Computed values

Within r2SCAN, a pair made of a Si-for-Al substitution and a N-for-O substitution (SiAl–NO) in alpha-Al₂O₃ (space group R-3c, rhombohedral) (charge +1, C1 symmetry, atom: the defect's N, with 1 Si and 3 Al as neighbours) is found to have a maximum eigenvalue of the atom's 3×3 on-site Hessian block (all other atoms frozen) of 27.6 eV/Å², a middle eigenvalue of the on-site force-constant matrix with all other atoms held fixed of 18.3 eV/Å² and a lowest eigenvalue of the single-atom Hessian (all other atoms frozen) of 10.6 eV/Å².

Within r2SCAN, a pair made of substitutional N and substitutional Al (NSi–AlSi) in c-Si (charge -1, Cs symmetry, atom: the defect's Al, with 1 N and 3 Si as neighbours) is found to have a maximum eigenvalue of the atom's 3×3 on-site Hessian block (all other atoms frozen) of 13.4 eV/Å², a middle eigenvalue of the on-site force-constant matrix with all other atoms held fixed of 9.78 eV/Å² and a lowest eigenvalue of the single-atom Hessian (all other atoms frozen) of 9.63 eV/Å².

A pair made of the H interstitial and a F-for-O substitution (Hᵢ–F(O)) in HfO₂ (space group Pca2₁, orthorhombic) (charge -2, at a 3-fold site of O, C1 symmetry, atom: the defect's H, with 3 Hf, 3 O and 1 F as neighbours) was studied in r2SCAN, where its maximum eigenvalue of the atom's 3×3 on-site Hessian block (all other atoms frozen) equals 11.0 eV/Å², its middle eigenvalue of the on-site force-constant matrix with all other atoms held fixed equals 6.32 eV/Å², its lowest eigenvalue of the single-atom Hessian (all other atoms frozen) equals 2.47 eV/Å² and its decrease in harmonic zero-point energy on replacing hydrogen with deuterium equals 69 meV.

Within r2SCAN, C on O's site next to Ge on Zr's site in monoclinic ZrO2 (space group P21/c) (charge +4, at a 3-fold site of O, C1 symmetry, atom: the defect's C, with 2 O, 1 Ge and 1 Zr as neighbours) is found to have a maximum eigenvalue of the atom's 3×3 on-site Hessian block (all other atoms frozen) of 71.8 eV/Å², a middle eigenvalue of the on-site force-constant matrix with all other atoms held fixed of 61.4 eV/Å² and a lowest eigenvalue of the single-atom Hessian (all other atoms frozen) of 12.6 eV/Å².

The N interstitial (Nᵢ) in zincblende SiC (3C polytype, charge -1, C1 symmetry, atom: the defect's N, with 1 C and 2 Si as neighbours) was studied in r2SCAN, where its maximum eigenvalue of the atom's 3×3 on-site Hessian block (all other atoms frozen) equals 70.2 eV/Å², its middle eigenvalue of the on-site force-constant matrix with all other atoms held fixed equals 19.1 eV/Å² and its lowest eigenvalue of the single-atom Hessian (all other atoms frozen) equals 3.36 eV/Å².

A pair made of an O-site vacancy and a Si-for-Hf substitution (VO–SiHf) in ordered Hf₀.₅Zr₀.₅O₂ (space group Pc, monoclinic) (polar orthorhombic phase, Hf and Zr in alternate (001) planes, charge 0, at a 3-fold site of O, C1 symmetry, atom: the defect's Si, with 3 O and 1 Hf as neighbours) was studied in r2SCAN (remark: the structure may be metastable in r2SCAN), where its maximum eigenvalue of the atom's 3×3 on-site Hessian block (all other atoms frozen) equals 26.9 eV/Å², its middle eigenvalue of the on-site force-constant matrix with all other atoms held fixed equals 24.5 eV/Å² and its lowest eigenvalue of the single-atom Hessian (all other atoms frozen) equals 11.6 eV/Å².

Within r2SCAN, a pair made of a Si-site vacancy and a P-for-Si substitution (VSi–PSi) in zircon-type ZrSiO₄ (charge 0, Cs symmetry, atom: the defect's P, with 4 O as neighbours) is found to have a maximum eigenvalue of the atom's 3×3 on-site Hessian block (all other atoms frozen) of 71.8 eV/Å², a middle eigenvalue of the on-site force-constant matrix with all other atoms held fixed of 60.2 eV/Å² and a lowest eigenvalue of the single-atom Hessian (all other atoms frozen) of 52.9 eV/Å².

Si on La's site next to interstitial H in hexagonal La2O3 (space group P-3m1) (charge 0, Cs symmetry, atom: the defect's Si, with 4 O as neighbours) was studied in r2SCAN, where its maximum eigenvalue of the atom's 3×3 on-site Hessian block (all other atoms frozen) equals 44.3 eV/Å², its middle eigenvalue of the on-site force-constant matrix with all other atoms held fixed equals 43.9 eV/Å² and its lowest eigenvalue of the single-atom Hessian (all other atoms frozen) equals 33.6 eV/Å².

Within r2SCAN, S on As's site next to a vacancy of In in CuAu-I ordered InGaAs2 (space group P-4m2) (In and Ga in alternate (001) planes (the real alloy is mostly random), charge -2, Cs symmetry, atom: the defect's S, with 2 Ga and 1 In as neighbours) is found to have a maximum eigenvalue of the atom's 3×3 on-site Hessian block (all other atoms frozen) of 7.73 eV/Å², a middle eigenvalue of the on-site force-constant matrix with all other atoms held fixed of 6.89 eV/Å² and a lowest eigenvalue of the single-atom Hessian (all other atoms frozen) of 3.58 eV/Å².

N on O's site next to interstitial Zn in wurtzite ZnO (space group P63mc) (charge +1, C1 symmetry, atom: the defect's N, with 5 Zn as neighbours) was studied in r2SCAN, where its maximum eigenvalue of the atom's 3×3 on-site Hessian block (all other atoms frozen) equals 19.8 eV/Å², its middle eigenvalue of the on-site force-constant matrix with all other atoms held fixed equals 16.1 eV/Å² and its lowest eigenvalue of the single-atom Hessian (all other atoms frozen) equals 12.7 eV/Å².

Within r2SCAN, B on Ga's site next to interstitial N in wurtzite GaN (space group P63mc) (charge +2, Cs symmetry, atom: the defect's N, with 2 N and 1 B as neighbours) is found to have a maximum eigenvalue of the atom's 3×3 on-site Hessian block (all other atoms frozen) of 61.0 eV/Å², a middle eigenvalue of the on-site force-constant matrix with all other atoms held fixed of 29.4 eV/Å² and a lowest eigenvalue of the single-atom Hessian (all other atoms frozen) of 9.87 eV/Å².

A pair made of a N-on-B antisite defect and a B-on-N antisite defect (NB–BN) in hexagonal BN (at the measured lattice, charge 0, C1 but nearly Cs symmetry, atom: the defect's N, with 2 B and 1 N as neighbours) was studied in r2SCAN, where its maximum eigenvalue of the atom's 3×3 on-site Hessian block (all other atoms frozen) equals 87.0 eV/Å², its middle eigenvalue of the on-site force-constant matrix with all other atoms held fixed equals 39.1 eV/Å² and its lowest eigenvalue of the single-atom Hessian (all other atoms frozen) equals 6.62 eV/Å².

A pair made of an O-for-P substitution and a N-for-P substitution (OP–NP) in zincblende GaP (charge -1, C1 symmetry, atom: the defect's N, with 4 Ga as neighbours) was studied in r2SCAN (remark: the cell may be too small), where its maximum eigenvalue of the atom's 3×3 on-site Hessian block (all other atoms frozen) equals 13.4 eV/Å², its middle eigenvalue of the on-site force-constant matrix with all other atoms held fixed equals 11.4 eV/Å² and its lowest eigenvalue of the single-atom Hessian (all other atoms frozen) equals 9.60 eV/Å².

Al on Zn's site next to N on Te's site in ZnTe (space group F-43m) (charge 0, C3v symmetry, atom: the defect's Al, with 1 N, 3 Te and 3 Zn as neighbours) was studied in r2SCAN (remark: further local modes may be missing), where its maximum eigenvalue of the atom's 3×3 on-site Hessian block (all other atoms frozen) equals 15.7 eV/Å², its middle eigenvalue of the on-site force-constant matrix with all other atoms held fixed equals 6.17 eV/Å² and its lowest eigenvalue of the single-atom Hessian (all other atoms frozen) equals 6.17 eV/Å².

A pair made of a N-for-O substitution and a Mg-for-In substitution (NO–MgIn) in bixbyite In₂O₃ (space group Ia-3, cubic) (charge +1, C1 symmetry, atom: the defect's N, with 1 O, 1 Mg and 2 In as neighbours) was studied in r2SCAN, where its maximum eigenvalue of the atom's 3×3 on-site Hessian block (all other atoms frozen) equals 30.5 eV/Å², its middle eigenvalue of the on-site force-constant matrix with all other atoms held fixed equals 9.13 eV/Å² and its lowest eigenvalue of the single-atom Hessian (all other atoms frozen) equals 7.07 eV/Å².

As on B's site next to interstitial H in cubic BAs (space group F-43m) (charge +1, C3v symmetry, atom: the defect's H, with 1 As as neighbours) was studied in r2SCAN (remark: the cell may be too small), where its maximum eigenvalue of the atom's 3×3 on-site Hessian block (all other atoms frozen) equals 15.6 eV/Å², its middle eigenvalue of the on-site force-constant matrix with all other atoms held fixed equals 4.53 eV/Å², its lowest eigenvalue of the single-atom Hessian (all other atoms frozen) equals 4.52 eV/Å² and its decrease in harmonic zero-point energy on replacing hydrogen with deuterium equals 77 meV.